Calculated properties

the elementary step Al(CH$_3$CH(CH$_2$)CH$_3$)3F* → Al(CH$_3$CH(CH$_2$)CH$_3$)2F* + CH$_3$CH(CH$_2$)CH$_3$* over the Al–Ru-terminated (110) surface of RuAl was studied in r²SCAN+rVV10//rev-vdW-DF2 (remark: the same calculation in rev-vdW-DF2 missed its lab check; the slab's lower magnetic state isn't used), where its activation barrier from the adsorbed reactant equals 0.32 eV.
Within optB88-vdW//rev-vdW-DF2, the reaction SiH3Cl* → SiH2Cl* + H* on Si-terminated tetragonal WSi2(112) precovered with 4.0 N(CH3)2 per nm² (1.24 nm² cell) (remark: the same calculation in rev-vdW-DF2 missed its lab check on clean surfaces' barriers) is found to have an activation barrier from the adsorbed reactant of 0.80 eV, a reverse activation barrier from the separately adsorbed products of 1.42 eV and an energy of the transition state relative to the gas-phase reactant of 0.38 eV.